Computed values

[HSE06+D3(BJ)] C2H9N11O8 in C2/c, No. 15, 0.5 GPa: electron effective mass = 4.79 m_e
[PBEsol] HfFe2 in Fd-3m, No. 227: volume = 14 Å³/atom